DFT results

[r2SCAN+rVV10] Q³ α-cristobalite SiO2(101) surface (4.9 SiOH nm⁻²), band of the Si-O stretch of OH bonded to Si (mixed with the bend of OH bonded to Si; motion of the slab's own bonds; the lower in wavenumber of 2 such; one mode per cell) at the reacting site before the step O-MoCl4* + SiH4 → O-MoHCl3* + SiH3Cl (earlier: MoCl5 binds at O-H and loses Cl as HCl), slab model with a cell area of 1.6 nm²: mean length of the bonds involved in the stretch = 1.624 Å, bond-parallel Cartesian force constant k_∥ between the two bonded atoms = 27.0 eV/Å², contribution of the assigned motion to the band = 44 %